GGA-PBEsol predicts that Ti₃MoAl₈ in Imm2 ((001) plane strained biaxially by -3%) has a maximum first-shell Ti–neighbour separation r_max of 3.114 angstrom and an out-of-plane strain normal to (001) of 2.236 %. GGA-PBEsol gives TiTaAl₆ in Cmmm ((001) plane strained biaxially by -3%) a maximum first-shell Ti–neighbour separation r_max of 2.801 angstrom and an out-of-plane strain normal to (001) of 0.826 %. GGA-PBE predicts that ordered Zr₀.₅Ti₀.₅TaIr₂Si₂ in Pm ((001) plane strained biaxially by -3%) has a maximum first-shell Ti–neighbour separation r_max of 3.078 angstrom and an out-of-plane strain normal to (001) of 2.620 %. GGA-PBEsol predicts that ordered WTiSi₁.₅Ge₀.₅ in Pmm2 ((010) plane strained biaxially by +2%) has a maximum first-shell Ti–neighbour separation r_max of 3.102 angstrom and an out-of-plane strain normal to (010) of -1.739 %. GGA-PBE gives Ti6TaVC4 in Cm (at 6 GPa) a maximum first-shell Ti–neighbour separation r_max of 2.115 angstrom and a ΔV/V of -3.606 %. GGA-PBE gives ordered Hf₀.₂₅Ti₀.₇₅O₂ in C2/m (-0.75% [001] uniaxial strain) a maximum first-shell Ti–neighbour separation r_max of 2.040 angstrom and a strain averaged over the two transverse directions of 0.271 %. r²SCAN gives ordered Hf₀.₅Ti₀.₅GeO₄ in C2/m ((010) plane strained biaxially by -1%) a maximum first-shell Ti–neighbour separation r_max of 1.995 angstrom and an out-of-plane strain normal to (010) of 0.651 %. GGA-PBE gives ordered Hf₀.₅Ti₀.₅GeSi in F222 ((010) plane strained biaxially by -0.8%) a maximum first-shell Ti–neighbour separation r_max of 2.946 angstrom and an out-of-plane strain normal to (010) of 0.234 %.